{"compound": "CoPtCu", "space_group": "P4mm", "system": "(110) face, film 3.8 angstroms in thickness", "method": "r2SCAN+rVV10", "near-Fermi-level density of states (DOS, window half-width ≈ 0.2 eV) [states/eV per atom]": 0.634, "near-EF spin polarization [%]": -44.99, "maximum local spin moment [μB]": 2.215}
{"compound": "Hf2TaSe6", "space_group": "C2/m", "system": "sheet, 2 layers", "method": "HSE06+D3(BJ)", "near-Fermi-level density of states (DOS, window half-width ≈ 0.2 eV) [states/eV per atom]": 0.257}
{"compound": "BaPb3", "space_group": "R-3m", "system": "(0001) surface, 14.3 Å film", "method": "DFT (PBEsol)", "near-Fermi-level density of states (DOS, window half-width ≈ 0.2 eV) [states/eV per atom]": 0.455}
{"compound": "PdNiGe", "space_group": "P-62m", "system": "(10-10) surface, 5.4 Å film", "method": "hybrid DFT (HSE06)", "near-Fermi-level density of states (DOS, window half-width ≈ 0.2 eV) [states/eV per atom]": 0.287}
{"compound": "HfTi3As2P2", "space_group": "P3m1", "method": "HSEsol", "near-Fermi-level density of states (DOS, window half-width ≈ 0.2 eV) [states/eV per atom]": 0.248}
{"compound": "Zr₂Ge", "system": "thin film exposing the (101) face, thickness ≈ 10 Å, Fe substituted for the outermost Ge", "method": "DFT (LDA)", "near-Fermi-level density of states (DOS, window half-width ≈ 0.2 eV) [states/eV per atom]": 0.951}
{"compound": "LaHg2", "space_group": "P6/mmm", "method": "DFT (r2SCAN)", "near-Fermi-level density of states (DOS, window half-width ≈ 0.2 eV) [states/eV per atom]": 0.740, "⟨vF⟩ [10⁵ m/s]": 5.186}
{"compound": "Sc₂RhPd", "space_group": "P4/mmm", "system": "(110) face, film 9.0 angstroms in thickness", "method": "vdW-DF-cx", "near-Fermi-level density of states (DOS, window half-width ≈ 0.2 eV) [states/eV per atom]": 0.685}
{"compound": "La₂PdCu", "space_group": "Amm2", "system": "(010) face, film 7.9 angstroms in thickness", "method": "vdW-DF2", "near-Fermi-level density of states (DOS, window half-width ≈ 0.2 eV) [states/eV per atom]": 0.982}
{"compound": "Mg₅Zn₄Al₄", "space_group": "I4/m", "system": "(101) face, film 11.3 angstroms in thickness", "method": "DFT (r2SCAN)", "near-Fermi-level density of states (DOS, window half-width ≈ 0.2 eV) [states/eV per atom]": 0.333}
{"compound": "BaIrPtGa₂", "space_group": "P4/nmm", "system": "(100) face, film 6.6 angstroms in thickness", "method": "DFT (PBEsol)", "remark": "doubtful", "near-Fermi-level density of states (DOS, window half-width ≈ 0.2 eV) [states/eV per atom]": 0.502}
{"compound": "Sc₃Pd₂Cu", "space_group": "P-3m1", "system": "(10-10) face, film 11.9 angstroms in thickness", "method": "DFT (PBEsol)", "near-Fermi-level density of states (DOS, window half-width ≈ 0.2 eV) [states/eV per atom]": 0.752}
{"compound": "Sc₅Co₂In₄", "space_group": "Pbam", "system": "(100) face, film 3.7 angstroms in thickness", "method": "DFT (LDA)", "near-Fermi-level density of states (DOS, window half-width ≈ 0.2 eV) [states/eV per atom]": 1.247, "maximum local spin moment [μB]": 0.000}
{"compound": "Zn₂In₃", "space_group": "P4/mbm", "method": "hybrid DFT (HSE06)", "near-Fermi-level density of states (DOS, window half-width ≈ 0.2 eV) [states/eV per atom]": 0.357}
{"compound": "CaY₅Se₆", "space_group": "C2/m", "system": "(010) face, film 18.1 angstroms in thickness", "method": "DFT (r2SCAN)", "near-Fermi-level density of states (DOS, window half-width ≈ 0.2 eV) [states/eV per atom]": 0.472}
{"compound": "TiNbMoZn", "space_group": "P4mm", "system": "(110) face, film 6.9 angstroms in thickness", "method": "BEEF-vdW", "near-Fermi-level density of states (DOS, window half-width ≈ 0.2 eV) [states/eV per atom]": 0.979}